First-principles data

At the r²SCAN on r²SCAN+rVV10 geometries level, a free-standing (100) film of 6 cation layers cut from polar orthorhombic (Pca21) HfO2 (polar axis c, 1×2 cell, bare, doped with 2 La for Hf and 1 O vacancy per 51 Å² cell, dopants in the second cation layer) (remark: the same calculation in r2SCAN+rVV10 missed its lab check; includes a move of the O vacancy to the surface; the doped film is only metastable with the dopants in the middle) shows a segregation energy relative to the film center (negative if favorable) of -0.346 eV per La.
According to LDA on r²SCAN+rVV10 geometries, an unsupported (101) nanosheet comprising 6 cationic layers of t-ZrO2 (P42/nmc) (indexed on a 3.6 × 3.6 × 5.2 Å cell, bare, doped with 1 La for Zr and 1 interstitial H per 45 Å² cell, dopants in the outermost cation layer) (remark: the same calculation in r2SCAN+rVV10 missed its lab check) has a segregation energy relative to the film center (negative if favorable) of -2.647 eV per La.
At the r²SCAN+rVV10 level, a free-standing (001) film of 6 cation layers cut from polar orthorhombic (Pca21) Hf0.5Zr0.5O2 (polar axis c, Hf and Zr in alternate planes, 1×2 cell, with 2 × (OH⁻ added on the positive face and H⁺ added on the negative face), doped with 2 La for Hf and 1 O vacancy per 53 Å² cell, dopants in the outermost cation layer at the polarization's positive face) (remark: this method missed its lab check; includes a lasting rearrangement of the host; the doped film is only metastable with the dopants in the middle) shows a segregation energy relative to the film center (negative if favorable) of -1.247 eV per La.